tetragonal ordered Ge0.75Si0.25 (P-4m2, No. 115) (uniaxially strained by -1% along [001]) was studied in rev-vdW-DF2, where its lowest zone-center optical phonon frequency (negative if imaginary) equals 81.44 cm^-1.
monoclinic ordered Ga0.5Al0.5Sb0.375As0.625 (Pm, No. 6) was studied in MACE-MPA-0 (machine-learned potential), where its lowest zone-center optical phonon frequency (negative if imaginary) equals 43.64 cm^-1.
Within DFT-PBEsol, trigonal NbSiC2 (P3m1, No. 156) is found to have a lowest zone-center optical phonon frequency (negative if imaginary) of 143.0 cm^-1.
Sc2Ge2Se5 (P-3m1) was studied in r2SCAN+rVV10, where its lowest zone-center optical phonon frequency (negative if imaginary) equals -39.09 cm^-1.
Within DFT-PBEsol, Tl (P63/mmc) (remark: doubtful: the k-mesh, or the interpolation on it, may be too coarse) is found to have a lowest zone-center optical phonon frequency (negative if imaginary) of 31.65 cm^-1.
Within DFT-PBE, tetragonal NaGaF4 (I-4m2, No. 119) is found to have a lowest zone-center optical phonon frequency (negative if imaginary) of -63.22 cm^-1, an average ε∞ of 2.021, a mean long-wavelength refractive index of 1.422 and a linear birefringence (e-ray index minus o-ray index) of 0.014.
SC16 gallium monoarsenide (under 1 GPa) was studied in PET-OMat-S (machine-learned potential), where its lowest zone-center optical phonon frequency (negative if imaginary) equals 61.64 cm^-1.
hexagonal tantalum monophosphide (TaP) (P-6m2, No. 187) (biaxially strained by +2.4% in the (0001) plane) was studied in DFT (LDA), where its lowest zone-center optical phonon frequency (negative if imaginary) equals 339.1 cm^-1.